DFT results

Formula; System; Theory; Remark; Result
the reaction Mo(C6H6)* → Mo(cyclo[CCHCHCHCHCH])* + H* on Mo(110); -; harmonic transition-state theory on RPBE//rev-vdW-DF2; -; "log10 of the forward rate constant in s⁻¹ (200 °C) 4.9; log10 of the forward rate constant in s⁻¹ (300 °C) 6.4; log10 of the forward rate constant in s⁻¹ (400 °C) 7.5; log10 of the backward rate constant in s⁻¹ (300 °C, per site at unit coverages) 2.4"
Al(Me-amd)Cl₂(ads) → AlCl₂(ads) + Me-amd(ads) on RhAl(110) (Al/Rh-terminated); Me-amd: N,N'-dimethylacetamidinate; harmonic transition-state theory on RPBE//rev-vdW-DF2; -; "log10 of the forward rate constant in s⁻¹ (200 °C) 12.8; log10 of the forward rate constant in s⁻¹ (300 °C) 12.9; log10 of the forward rate constant in s⁻¹ (400 °C) 13.0; log10 of the reaction probability per collision from the gas (300 °C) -9.0"
the reaction RuCl* → Ru* + Cl* on Al-terminated RuAl(100); -; harmonic transition-state theory on rev-vdW-DF2; this method missed its lab check on barriers; "log10 of the forward rate constant in s⁻¹ (200 °C) 6.5; log10 of the forward rate constant in s⁻¹ (300 °C) 7.5; log10 of the forward rate constant in s⁻¹ (400 °C) 8.3; log10 of the backward rate constant in s⁻¹ (300 °C, per site at unit coverages) 8.0"
decomposition of surface-bound Pt(CH₃)₂ to surface-bound Pt(CH₂)(CH₃) and hydrogen adatom on Pt(111); -; harmonic transition-state theory on RPBE//rev-vdW-DF2; a stray imaginary mode, so a lower structure may lie near; "log10 of the forward rate constant in s⁻¹ (200 °C) 5.4; log10 of the forward rate constant in s⁻¹ (300 °C) 6.6; log10 of the forward rate constant in s⁻¹ (400 °C) 7.5; log10 of the backward rate constant in s⁻¹ (300 °C, per site at unit coverages) 5.9"
Si₂H₆* + I* -> SiH₃SiH₂* + HI* step on the Si-terminated NbSi₂(10-12) slab; -; harmonic transition-state theory on optB88-vdW//rev-vdW-DF2; "the same calculation in rev-vdW-DF2 missed its lab check on barriers; only an estimate, as no saddle converged"; "log10 of the forward rate constant in s⁻¹ (200 °C, per site at unit coverages) 0.6; log10 of the forward rate constant in s⁻¹ (300 °C, per site at unit coverages) 2.8; log10 of the forward rate constant in s⁻¹ (400 °C, per site at unit coverages) 4.4; log10 of the backward rate constant in s⁻¹ (300 °C, per site at unit coverages) 11.3"
reaction Ru(CH₂CHCHCH₂)* + O* → Ru(CH₂CHCHCH)* + OH* on the Ru(0001) surface; -; harmonic transition-state theory on RPBE//rev-vdW-DF2; -; "log10 of the forward rate constant in s⁻¹ (200 °C, per site at unit coverages) -1.6; log10 of the forward rate constant in s⁻¹ (300 °C, per site at unit coverages) 1.1; log10 of the forward rate constant in s⁻¹ (400 °C, per site at unit coverages) 2.9; log10 of the backward rate constant in s⁻¹ (300 °C, per site at unit coverages) 5.3"
CH₃C(CH₃)(O)NC(CH₃)N* fragmentation step giving CH₃C(CH₃)O* + CH₃C(N)N* on an Cu(111) slab; -; harmonic transition-state theory on r²SCAN+rVV10//rev-vdW-DF2; the same calculation in rev-vdW-DF2 missed its lab check on barriers; "log10 of the forward rate constant in s⁻¹ (200 °C) 4.0; log10 of the forward rate constant in s⁻¹ (300 °C) 5.7; log10 of the forward rate constant in s⁻¹ (400 °C) 6.9; log10 of the backward rate constant in s⁻¹ (300 °C, per site at unit coverages) 10.9"
reaction NH* → H* + N* on Si/Ti-terminated C54-TiSi2(131) (axes a < b < c); -; harmonic transition-state theory on optB88-vdW//rev-vdW-DF2; the same calculation in rev-vdW-DF2 missed its lab check on barriers; "log10 of the forward rate constant in s⁻¹ (200 °C) -2.9; log10 of the forward rate constant in s⁻¹ (300 °C) -0.1; log10 of the forward rate constant in s⁻¹ (400 °C) 1.9; log10 of the backward rate constant in s⁻¹ (300 °C, per site at unit coverages) 0.8"
reaction Rh(acac)3* → Rh(CH3C(O)CHC(CH2)O)(acac)2* + H* on Rh(111) precovered with 0.6 acac per nm²; 1.57 nm² cell, acac: acetylacetonate; harmonic transition-state theory on RPBE//rev-vdW-DF2; "may be too fast, as any rise to the separated fragments isn't counted; the reactant is unbound in this method, so this means little"; "log10 of the forward rate constant in s⁻¹ (200 °C) 9.3; log10 of the forward rate constant in s⁻¹ (300 °C) 9.9; log10 of the forward rate constant in s⁻¹ (400 °C) 10.4"
reaction Ru(chd)(CO)3* → Ru(cyclo[CH2CHCHCHCHCH])(CO)3* + H* on Ru/Si-terminated CsCl-type RuSi(110); chd: 1,3-cyclohexadiene; harmonic transition-state theory on optB88-vdW//rev-vdW-DF2; "the same calculation in rev-vdW-DF2 missed its lab check on barriers; the barrier may be too low, as DFT didn't follow the whole path"; "log10 of the forward rate constant in s⁻¹ (200 °C) 4.5; log10 of the forward rate constant in s⁻¹ (300 °C) 6.1; log10 of the forward rate constant in s⁻¹ (400 °C) 7.2; log10 of the backward rate constant in s⁻¹ (300 °C, per site at unit coverages) -1.9; log10 of the reaction probability per collision from the gas (300 °C) -5.3"
cleavage of one H atom from adsorbed CH₃CHCH to form CH₃CCH* and H* on the Sc/Si termination of ScSi(010) (axes chosen so that c < a < b); -; harmonic transition-state theory on optB88-vdW//rev-vdW-DF2; "the same calculation in rev-vdW-DF2 missed its lab check on barriers; the program warned about an electronic state"; "log10 of the forward rate constant in s⁻¹ (200 °C) 2.4; log10 of the forward rate constant in s⁻¹ (300 °C) 4.3; log10 of the forward rate constant in s⁻¹ (400 °C) 5.7; log10 of the backward rate constant in s⁻¹ (300 °C, per site at unit coverages) 6.6"
reaction TiHCpCl2* + H* → TiCpCl2* + H2* on Al-terminated γ-TiAl(110); -; harmonic transition-state theory on rev-vdW-DF2; "this method missed its lab check on barriers; only an estimate, as no saddle converged"; "log10 of the forward rate constant in s⁻¹ (200 °C, per site at unit coverages) 2.5; log10 of the forward rate constant in s⁻¹ (300 °C, per site at unit coverages) 4.3; log10 of the forward rate constant in s⁻¹ (400 °C, per site at unit coverages) 5.7; log10 of the backward rate constant in s⁻¹ (300 °C, per site at unit coverages) 8.4"
reaction Ti(N(CH3)2)2(Cp)* → Ti(N(CH3)2)2* + (Cp)* on N/Ti-terminated TiN(100); -; harmonic transition-state theory on r²SCAN+rVV10//rev-vdW-DF2; "the same calculation in rev-vdW-DF2 missed its lab check on barriers; DFT didn't follow the whole path"; "log10 of the forward rate constant in s⁻¹ (200 °C) 2.4; log10 of the forward rate constant in s⁻¹ (300 °C) 4.5; log10 of the forward rate constant in s⁻¹ (400 °C) 6.0; log10 of the backward rate constant in s⁻¹ (300 °C, per site at unit coverages) 9.2"
Ta(CH₃CH(CH₂)CH₃)Cl₄* + H* → TaCl₄* + CH₃CH(CH₃)CH₃* on the Al-terminated Al₃Ta(110) surface; -; harmonic transition-state theory on optB88-vdW//rev-vdW-DF2; "the same calculation in rev-vdW-DF2 missed its lab check on barriers; a lower minimum lies just before the saddle"; "log10 of the forward rate constant in s⁻¹ (200 °C, per site at unit coverages) 11.4; log10 of the forward rate constant in s⁻¹ (300 °C, per site at unit coverages) 11.6; log10 of the forward rate constant in s⁻¹ (400 °C, per site at unit coverages) 11.8"
SiClI₂_ads → SiClI_ads + I_ads on silicon-terminated tetragonal WSi₂(112); -; harmonic transition-state theory on optB88-vdW//rev-vdW-DF2; the same calculation in rev-vdW-DF2 missed its lab check on barriers; "log10 of the forward rate constant in s⁻¹ (200 °C) 11.1; log10 of the forward rate constant in s⁻¹ (300 °C) 11.3; log10 of the forward rate constant in s⁻¹ (400 °C) 11.5; log10 of the backward rate constant in s⁻¹ (300 °C, per site at unit coverages) 7.5"
fluorine loss from adsorbed SiClF₂ (SiClF₂* → SiClF* + F*) on the Mo/Si-terminated (110) slab of tetragonal MoSi₂; -; harmonic transition-state theory on rev-vdW-DF2; this method missed its lab check on barriers; "log10 of the forward rate constant in s⁻¹ (200 °C) 3.7; log10 of the forward rate constant in s⁻¹ (300 °C) 5.3; log10 of the forward rate constant in s⁻¹ (400 °C) 6.4; log10 of the backward rate constant in s⁻¹ (300 °C, per site at unit coverages) 11.4"
the reaction SiICH2CHCH2* → CH2CHCH2* + SiI* on Si-terminated MnP-type RhSi(011) (axes b < a < c); -; harmonic transition-state theory on r²SCAN+rVV10//rev-vdW-DF2; the same calculation in rev-vdW-DF2 missed its lab check on barriers; "log10 of the forward rate constant in s⁻¹ (200 °C) 3.6; log10 of the forward rate constant in s⁻¹ (300 °C) 5.5; log10 of the forward rate constant in s⁻¹ (400 °C) 6.9; log10 of the backward rate constant in s⁻¹ (300 °C, per site at unit coverages) 7.1"
surface reaction SiH₃OC(CH₃)(CHC(CH₃)(O))_ads → acac_ads + SiH₃_ads on Co(0001); acac: acetylacetonate; harmonic transition-state theory on rev-vdW-DF2; "this method missed its lab check on barriers; a lower, chelated state may have been missed; the path may rise further; it probably has a faster way to split; only an estimate, as no saddle converged; further bonds break past the saddle"; "log10 of the forward rate constant in s⁻¹ (200 °C) 10.9; log10 of the forward rate constant in s⁻¹ (300 °C) 11.1; log10 of the forward rate constant in s⁻¹ (400 °C) 11.3"
*CH₃CH(CH₃)N → *CH₃C(CH₃)N + *H on CoSi₂(111) (Si-terminated); -; harmonic transition-state theory on r²SCAN+rVV10//rev-vdW-DF2; the same calculation in rev-vdW-DF2 missed its lab check on barriers; "log10 of the forward rate constant in s⁻¹ (200 °C) 9.5; log10 of the forward rate constant in s⁻¹ (300 °C) 10.1; log10 of the forward rate constant in s⁻¹ (400 °C) 10.5; log10 of the backward rate constant in s⁻¹ (300 °C, per site at unit coverages) 1.9"
dissociation of Al(CH₃CH(CH₂)CH₃)(Me-amd)* into Al(Me-amd)* and CH₃CH(CH₂)CH₃* on Al/Ir-terminated IrAl(110); Me-amd: N,N'-dimethylacetamidinate; harmonic transition-state theory on rev-vdW-DF2; this method missed its lab check on barriers; "log10 of the forward rate constant in s⁻¹ (200 °C) 4.1; log10 of the forward rate constant in s⁻¹ (300 °C) 5.8; log10 of the forward rate constant in s⁻¹ (400 °C) 7.0; log10 of the backward rate constant in s⁻¹ (300 °C, per site at unit coverages) 3.3"
the reaction Al(C2H5)I* → AlI* + C2H5* on Al-terminated Al3Ti(110); -; harmonic transition-state theory on rev-vdW-DF2; this method missed its lab check on barriers; "log10 of the forward rate constant in s⁻¹ (200 °C) 7.8; log10 of the forward rate constant in s⁻¹ (300 °C) 8.5; log10 of the forward rate constant in s⁻¹ (400 °C) 9.1; log10 of the backward rate constant in s⁻¹ (300 °C, per site at unit coverages) 12.5"
SiHCl₃* → SiHCl₂* + Cl* on Si-terminated HfSi(210) (b < c < a); -; harmonic transition-state theory on optB88-vdW//rev-vdW-DF2; "the same calculation in rev-vdW-DF2 missed its lab check on barriers; the barrier may be too low, as DFT didn't follow the whole path; it probably has a faster way to split"; "log10 of the forward rate constant in s⁻¹ (200 °C) 11.8; log10 of the forward rate constant in s⁻¹ (300 °C) 11.9; log10 of the forward rate constant in s⁻¹ (400 °C) 12.0; log10 of the backward rate constant in s⁻¹ (300 °C, per site at unit coverages) 2.6; log10 of the reaction probability per collision from the gas (300 °C) 0.0"
the reaction CF3CO* → CF2CO* + F* on Ir(211); -; harmonic transition-state theory on RPBE//rev-vdW-DF2; -; "log10 of the forward rate constant in s⁻¹ (200 °C) -0.1; log10 of the forward rate constant in s⁻¹ (300 °C) 2.3; log10 of the forward rate constant in s⁻¹ (400 °C) 3.9; log10 of the backward rate constant in s⁻¹ (300 °C, per site at unit coverages) 6.6"
reaction Ni(tmeda)Cl2* + Al(N(CH3)2)2* → Ni(tmeda)Cl* + Al(N(CH3)2)2Cl* on Al/Ni-terminated NiAl(110); tmeda: tetramethylethylenediamine; harmonic transition-state theory on r²SCAN+rVV10//rev-vdW-DF2; "the same calculation in rev-vdW-DF2 missed its lab check on barriers; no saddle was found on the path"; "log10 of the forward rate constant in s⁻¹ (200 °C, per site at unit coverages) 10.0; log10 of the forward rate constant in s⁻¹ (300 °C, per site at unit coverages) 10.7; log10 of the forward rate constant in s⁻¹ (400 °C, per site at unit coverages) 11.2; log10 of the backward rate constant in s⁻¹ (300 °C, per site at unit coverages) 0.4"